compound, space group, case, theory, E(ε) − E(0) [meV per atom], average in-plane stress (tensile positive) [GPa]
GaFe₂O₄, "Imma, orthorhombic", "(100) biaxial strain, ε = +0.5%", MACE-MPA-0 (machine-learned potential), 0.391, 1.119